Simulation summary

At the HISS level, Ba2GaNbO6 (Fm-3m, No. 225) (+3% (111) biaxial strain, out-of-plane dimension fixed) shows a computed direct gap Eg,dir of 5.279 eV. At the HSE06 level, Sc6AlN7 (Immm) (+1.6% biaxial strain in the (001) plane) shows a computed direct gap Eg,dir of 1.518 eV, an E_strained − E_unstrained of 8.782 meV atom⁻¹ and a mean in-plane stress σ∥ (positive = tensile) of 7.874 GPa. At the TASK level, KLi2Sb (Pmmn) (on the lattice of KLi2As) shows a computed direct gap Eg,dir of 2.406 eV. According to r2SCAN, ordered Ga0.6Al0.4P (R3m, No. 160) has a computed direct gap Eg,dir of 2.315 eV. According to HSE06, Al5Sb3Te3 (Pmm2) has a computed direct gap Eg,dir of 1.596 eV. According to LDA, ordered ZnS0.25Se0.75 (P3m1, No. 156) (under 3 GPa) has a computed direct gap Eg,dir of 1.271 eV. According to rSCAN, Rb2AgAlBr6 (Fm-3m, No. 225) (at the lattice parameters of Rb2AgAlCl6) has a computed direct gap Eg,dir of 1.719 eV. At the HSE06 level, cesium hydrosulfide (CsHS) (P2_1/m, No. 11) shows a computed direct gap Eg,dir of 4.207 eV. At the HSE06 level, Ba2Sb2Se5 (P21/c) shows a computed direct gap Eg,dir of 1.906 eV. According to r²SCAN0, CdGaSbSe (R3m, No. 160) has a computed direct gap Eg,dir of 1.724 eV. According to HSE06, Ba2SrPbPt2O6 (Cm) (+1.6% biaxial strain in the (010) plane, other dimensions held) has a computed direct gap Eg,dir of 2.153 eV, an E_strained − E_unstrained of 5.026 meV atom⁻¹ and a mean in-plane stress σ∥ (positive = tensile) of 2.875 GPa. According to r2SCAN, SrCu2SiS3Se (P1, No. 1) (-0.8% (001) biaxial strain) has a computed direct gap Eg,dir of 1.748 eV. According to PBEsol+D3(BJ), RbK4CuO2Se (P4/mmm, No. 123) has a computed direct gap Eg,dir of 1.157 eV. According to HSE06, Fr4AuBr3 (Cmmm, No. 65) has a computed direct gap Eg,dir of 3.827 eV. According to r2SCAN, ordered In0.25Ga0.5Al0.25Sb (R3m, No. 160) (remark: doubtful: the gap is so narrow that the bands may be crossed or inverted) has a computed direct gap Eg,dir of 0.079 eV. According to HSE06, Cs2SrCdCl6 (Fm-3m) has a computed direct gap Eg,dir of 5.563 eV.